Simulation summary

RaMg₂S₃ (radium magnesium sulfide) (No. 71), (010) slab, slab thickness = 5.2 Å
functional: hybrid DFT (HSE06)
electron affinity χ: 2.14 eV

Ga₄TeSeS₂, As_Se defect in a sheet, 1 out of 4
functional: AM05
remark: doubtful
electron affinity χ: 4.99 eV

LiSn₃BiTe₅ (lithium tin bismuth telluride) (No. 160), (11-20) slab, slab thickness = 4.4 Å
functional: DFT (r2SCAN)
electron affinity χ: 3.65 eV

RbUAuSe₃ (rubidium uranium gold selenide) (No. 63), (110) slab, slab thickness = 7.9 Å
functional: r2SCAN+SOC
electron affinity χ: 4.03 eV